First-principles data

[r²SCAN] monoclinic Sn₃Ge₃S₂Te₄ (Cm, monoclinic) (remark: doubtful: it includes the strain energy of another functional's geometry): formation enthalpy = -0.14 eV atom⁻¹
[HSE06] tetragonal BaCrS₂ (P4/nmm, tetragonal) (remark: doubtful: it includes the strain energy of another functional's geometry): formation enthalpy = -1.63 eV atom⁻¹
[GGA-PBEsol] Li4Ba2AsP3 (Amm2): formation enthalpy = -0.86 eV atom⁻¹
[vdW-DF2] trigonal Li₃LaAs₂ (P3̄m1, trigonal) (remark: doubtful: it includes the strain energy of another functional's geometry): formation enthalpy = -1.04 eV atom⁻¹